DFT-LDA gives monoclinic AlInSc2N4 (space group Pm, #6) a calculated electronic band gap of 1.83 eV. r2SCAN meta-GGA gives tetragonal RhVTi2 (space group P4/mmm, #123) (remark: without LO-TO splitting) a maximum zone-center phonon frequency (no LO-TO splitting) of 303 1/cm. DFT (PBEsol) gives monoclinic Y2B2O4SeS (space group Cm, #8) (remark: without LO-TO splitting) a maximum zone-center phonon frequency (no LO-TO splitting) of 1481 1/cm. r2SCAN meta-GGA predicts that tetragonal AlB4N5 (space group I-4m2, #119) has a cell volume per atom of 6.7 Å³/atom.